First-principles data

At the PBE+rVV10L level, a neutral S vacancy (site 3 of 3) in Mo2S3Se (Pmn21) (24-atom cell, from the pure elements) (remark: doubtful: it includes the strain energy of another functional's geometry) shows a formation energy of 3.1 eV.